## molybdenum (No. 229), ordered alloy with Ti substituting for 1 of 16 Mo atoms, neutral Mo15Ti cell of symmetry Pm-3m, in tension along [100], other stresses relaxed
r²SCAN results
interatomic distance for the most elongated Mo–Mo neighbor pair under 12.5% tensile strain: 3.576 angstrom
interatomic distance for the most elongated Mo–Mo neighbor pair under 15% tensile strain: 3.672 angstrom
interatomic distance for the most elongated Mo–Mo neighbor pair under 17.5% tensile strain: 3.754 angstrom